DFT results

The neutral Zn vacancy (site 5 of 5) in tetragonal La2Zn7Ga intermetallic in P-4m2, No. 115 (30 atoms/cell) was studied in OFR2, where its density of states within about 0.4 eV of the Fermi level equals 0.604 states/eV per atom.
The (110) surface of Mg2Sc2Pd in I4/mmm (9.2 Å film) was studied in optB88-vdW, where its calculated band gap equals 0.00 eV.
Within r2SCAN, the (100) surface of SrNi2Si in Pmmn (7.9 Å film) (remark: doubtful) is found to have a density of states within about 0.2 eV of the Fermi level of 0.478 states/eV per atom.
A (101) film of YNi2Cu4 (about 8 Å thick (on the ordered crystal's own axes), with Au for the outermost Cu) was studied in MS-PBEl, where its work function equals 4.83 eV.
In substituting for Ge in K3H2GeNO3 in P-1 (1 in 4) was studied in HSE06, where its substitution energy equals 4.18 eV.
Within r2SCAN, trigonal TaW4Mo intermetallic in P-3m1, No. 164 is found to have a density of states within about 0.2 eV of the Fermi level of 0.344 states/eV per atom.
Within LDA+U, Cs2CuMnCl6 in I4/mmm is found to have a net magnetic moment of 0.40 μB per atom.
A neutral Ga-on-In antisite defect (site 3 of 3) in monoclinic ordered In0.375Ga0.25Al0.375As in Cm, No. 8 (48 atoms/cell) was studied in r2SCAN, where its mean outward shift of the defect site's first shell of neighbours equals -0.142 Å and its largest shift of a host atom equals 0.162 Å.
Within LDA, the (101) facet of tetragonal Ag2Cu7 intermetallic in I4/mmm, No. 139 (slab thickness = 10.9 Å) is found to have a work function of 4.75 eV.
Cl substituting for S (next to 1 Sn and 2 Ti) in a sheet of Hf2Ti2SnS10 (1 in 30) was studied in r2SCAN, where its substitution energy equals -1.01 eV.
Within r2SCAN, the (100) facet of tetragonal barium cobalt nickel phosphide (BaCoNiP2) in I-4m2, No. 119 (slab thickness = 5.7 Å) is found to have a density of states within about 0.2 eV of the Fermi level of 0.378 states/eV per atom.
A neutral Ta vacancy (next to 3 S and 3 Se) in Ta2Mo2S3Se5 in P3m1 (36-atom cell) was studied in rVV10, where its density of states within about 0.4 eV of the Fermi level equals 0.331 states/eV per atom.
Within HSE06, the tetragonal NaBGeO4 (100) surface in I-4, No. 82 (slab thickness = 4.8 Å) is found to have a calculated band gap of 5.94 eV.
monoclinic Mg3Cd2BeS3Te3 in Cm, No. 8 was studied in PET-OMat-S+D3(BJ) (machine-learned potential), where its formation energy equals -0.80 eV per atom.
The (100) facet of tetragonal francium platinum hydride (Fr2PtH2) in I4/mmm, No. 139 (slab thickness = 8.8 Å) was studied in HISS, where its ionization potential equals 2.43 eV.
Within HSE06, Sb substituting for Bi (next to 4 Bi and 4 La) in LaGaBi2 in P6/mmm (1 in 24) is found to have a substitution energy of -0.14 eV.